Simulation summary

Crystal, Symmetry, Case, Theory, Result
tetragonal RhCs₂H₅, "P4/mmm, No. 123", -, r2SCAN meta-GGA, effective mass of electrons 0.33 m₀
orthorhombic ScLiAs, "Pnma, No. 62", non-spin-polarized, r2SCAN meta-GGA, atomic volume 17.1 A^3/atom
tetragonal TlLiSe₂, "I-4m2, No. 119", -, G0W0 from r²SCAN (with r²SCAN's spin-orbit coupling added), theoretical G0W0+SOC direct band gap 1.24 eV; smallest vertical gap minus band gap by single-shot GW including spin-orbit effects 0.06 eV
monoclinic CaIn₂O₄ (calcium indate), "Cm, No. 8", -, r2SCAN meta-GGA, "DOS effective mass of electrons mde 0.267 m₀; minimum directional electron effective mass 0.256 m₀; maximum directional electron effective mass 0.294 m₀; splitting between the lowest and next conduction bands at the conduction band minimum 4.36 eV; m*_DOS,h 8.455 m₀; hole effective mass in the lightest direction 1.972 m₀"